{"compound": "BaLiP", "space_group": "No. 194", "method": "r²SCAN+rVV10", "me* (DOS) [m0]": 1.3, "CB effective density of states at room temperature [per cm³]": 3.7e+19, "spacing of the two lowest CBs [eV]": 0.26, "effective mass of holes [m0]": 0.60, "density of states effective mass of holes [m0]": 0.82, "effective valence band density of states (300 K) [per cm³]": 1.9e+19}